First-principles data

TaMoS4, sheet | PBE+SOC | WF 5.94 eV
HfZrSe2Te2, atomically thin sheet, -1% uniaxial strain along the shortest lattice vector | PBE | WF 5.00 eV
TiTe2 (titanium ditelluride), atomically thin sheet, under an in-plane biaxial strain of +1.2% | PBE | WF 4.90 eV
TaMoSe4, atomically thin sheet | r2SCAN | WF 5.60 eV